formula & case & theory & remark & ΔG⦵ at 25 °C [kJ mol⁻¹] \\
\hline
aqueous conversion of [Hf(C2H3NO2)(OH)4]²⁻ (distorted octahedral, singlet, ligand bound by 1 O on N and 1 carbonyl O) to [Hf(C2H4NO2)(OH)5]²⁻ (octahedral, singlet, ligand bound by 1 O on N, protonated at amide N) & balanced by liquid water; ligand, in any protonation state: acetohydroxamate & LC-ωPBE-D3(BJ)/SMD//B3LYP-D4 with no outer waters & not checked against measurements & 8.4 \\
aqueous conversion of [Te(H2PO4)(OH)3] (seesaw, singlet, ligand bound by 1 phosphoryl O, protonated at phosphoryl O ×2) to [Te(H2PO4)(OH)3(H2O)] (square pyramidal, singlet, ligand bound by 1 phosphoryl O, protonated at phosphoryl O ×2) & balanced by liquid water; ligand, in any protonation state: phosphate & ωB97M-V/SMD//B3LYP-D4 with no outer waters & not checked against measurements & 9.5 \\
aqueous conversion of [Co(HSO4)(H2O)5]²⁺ (octahedral, singlet, ligand bound by 1 sulfuryl O, protonated at sulfuryl O) to [Co(HSO4)(H2O)5]²⁺ (octahedral, quintet, ligand bound by 1 sulfuryl O, protonated at sulfuryl O) & ligand, in any protonation state: sulfate & LC-ωPBE-D3(BJ)/SMD//B3LYP-D4 with no outer waters & not checked against measurements & 45.6 \\
aqueous conversion of [Cd(C5H7O2)(OH)(H2O)2] (distorted trigonal bipyramidal, singlet, ligand bound by 2 carbonyl O) to [Cd(C5H7O2)(OH)(H2O)] (tetrahedral, singlet, ligand bound by 2 carbonyl O) & balanced by liquid water; ligand, in any protonation state: acetylacetonate & r2SCAN-D4/SMD//B3LYP-D4 with no outer waters & not checked against measurements & 1.8 \\